r2SCAN ΔSCF on r2SCAN+rVV10 geometries gives a Si atom (bonded to H and 3 C) of intact adsorbed SiHMe3 on bare monoclinic HfO2(-111) (coverage 0.76 per nm²) (remark: not checked against measurements) a core-level Si 2p3/2 binding-energy shift (relative to Si bonded to H and 3 C in gaseous SiHMe3) of 0.06 eV, an initial-state part of the Si 2p3/2 shift (relative to Si bonded to H and 3 C in gaseous SiHMe3) of 1.32 eV and a final-state (screening) part of the Si 2p3/2 shift (relative to Si bonded to H and 3 C in gaseous SiHMe3) of -1.26 eV.
PBEsol ΔSCF on r2SCAN+rVV10 geometries gives a Si atom (in C3H9Si; bonded to 3 C, and to O of the surface) of reacted SiMe3Cl (split into C3H9Si (on O) and Cl (on Zn)) on ZnO(10-10) (wurtzite, clean surface) (θ = 0.75 nm⁻²) (remark: not checked against measurements; other products may be lower) a core-level Si 2p3/2 binding-energy shift (relative to Si bonded to 3 C and Cl in gaseous SiMe3Cl) of -0.87 eV.
r2SCAN ΔSCF on r2SCAN+rVV10 geometries predicts that a Si atom (in H6NSi3; bonded to 2 H and N, and to N of the surface; Si-N 1.72 Å, Si-surface N 1.69 Å) of reacted trisilylamine (split into H6NSi3 (on N and Si) and 3 × H (on Si)) on pristine (0001) facet of β-phase Si<sub>3</sub>N<sub>4</sub> (θ = 0.67 nm⁻²) (remark: not checked against measurements; the surface is metastable, as it has a lower form; other products may be lower) has a core-level Si 2p3/2 binding-energy shift (relative to Si bonded to 3 H and N in gaseous SiH3(NSi2H6)) of 0.73 eV, an initial-state part of the Si 2p3/2 shift (relative to Si bonded to 3 H and N in gaseous SiH3(NSi2H6)) of 2.49 eV and a final-state (screening) part of the Si 2p3/2 shift (relative to Si bonded to 3 H and N in gaseous SiH3(NSi2H6)) of -1.76 eV.
r2SCAN ΔSCF on r2SCAN+rVV10 geometries gives a Si atom (bonded to N and 3 C) of intact adsorbed SiMe3(NMe2) on bare Pt(111) (coverage 0.94 per nm²) (remark: not checked against measurements) a core-level Si 2p3/2 binding-energy shift (relative to Si bonded to N and 3 C in gaseous SiMe3(NMe2), after adding the adsorbate-free surface's work function) of 0.51 eV, an initial-state part of the Si 2p3/2 shift (relative to Si bonded to N and 3 C in gaseous SiMe3(NMe2), after adding the adsorbate-free surface's work function) of 2.27 eV and a final-state (screening) part of the Si 2p3/2 shift (relative to Si bonded to N and 3 C in gaseous SiMe3(NMe2), after adding the adsorbate-free surface's work function) of -1.76 eV.
RPBE ΔSCF on r2SCAN+rVV10 geometries gives a Si atom (bonded to 3 N and C) of intact adsorbed SiMe(NMe2)3 on clean Cu(111) (θ = 1.14 nm⁻²) (remark: not checked against measurements; the hole is probably overscreened in this small cell) a core-level Si 2p3/2 binding-energy shift (relative to Si bonded to 3 N and C in gaseous SiMe(NMe2)3, after adding the adsorbate-free surface's work function) of 0.70 eV.